Sn1 V2(101) (I4/mmm, no. 139), t_film = 12.1 Å
functional: DFT (LDA)
mean density of states in a window of roughly ±0.2 eV centred on EF: 0.941 states/eV per atom

As1 Ba1 Sc1(101) (P4/nmm, no. 129), t_film = 11.9 Å
functional: BEEF-vdW
mean density of states in a window of roughly ±0.2 eV centred on EF: 1.189 states/eV per atom

Br6 Cs1 Pb1 Tl1 (P312, no. 149)
functional: vdW-DF2
theoretical Eg (direct): 1.572 eV

Cl3 K1 Mn1 (P4/mbm, no. 127)
functional: DFT (r2SCAN)
remark: not the ground state
formation energy from the elements: -1.88 eV/atom
expt.: Cl3 K1 Mn1 (phase not stated): formation enthalpy = -223.4 kcal/mol (298 K, solution calorimetry)

Cs4AuHCl2 (P2/m), Se substituting for Cl (site 1 of 2), 1 in 8
functional: r2SCAN+rVV10
net spin magnetization integrated over the cell: 1 μB
max. atomic spin moment ms: 0.781 μB

Nb6 S8 Sn1 (P-3, no. 147), neutral vacancy on the S sublattice (6-fold site), calculated in a cell of 30 atoms
functional: HISS
remark: doubtful
mean density of states in a window of roughly ±0.4 eV centred on EF: 0.163 states/eV per atom

As2 Se1 Te2, 2D sheet
functional: HISS
ionisation energy: 5.42 eV

Ge2 Sn1 Te4(110) (C2/m, no. 12), t_film = 3.9 Å
functional: r2SCAN+SOC
remark: doubtful
work function: 4.65 eV

Ba3 La1 O4 (Pmn2_1, no. 31)
functional: optPBE-vdW
theoretical E_gap: 0.00 eV

La2 Mg6 Si3 (P31m, no. 157), neutral vacancy on the Mg sublattice (7-fold site), calculated in a cell of 66 atoms
functional: DFT-PBEsol
remark: doubtful
mean density of states in a window of roughly ±0.4 eV centred on EF: 0.325 states/eV per atom

Nb2GaC MAX phase (P6_3/mmc, no. 194)
functional: optB86b-vdW
theoretical E_gap: 0.00 eV

Ga2 N4 Sn1 Zn1 (Pmm2, no. 25), substitutional Pb impurity at the Sn site, site fraction 1/4
functional: DFT (r2SCAN)
theoretical max. energy gap near EF: 0.487 eV
theoretical occupied-unoccupied gap: 0.023 eV